GB diffusion of Bi in fcc Cu, Σ9 (221)[1-10] symmetric tilt boundary was studied in PBEsol (remark: the same calculation in r2SCAN missed its lab check), where its activation enthalpy of diffusion in the [1-10] direction, including any defect formation enthalpy equals 1.09 eV.